Compound, Symmetry, System, Functional, Remark, Formation energy E_f [eV]
orthorhombic AuPt₃, Pmmm, "neutral Au-on-Pt antisite (next to 2 Au and 10 Pt), 32-atom cell, Pt-rich", r²SCAN+SOC, doubtful: it includes the strain energy of another functional's geometry, -0.11
trigonal InSr₂, P31m, "neutral In vacancy (9-fold site), 27-atom cell, Sr-rich", PET-OMAD-S (machine-learned potential), -, 0.17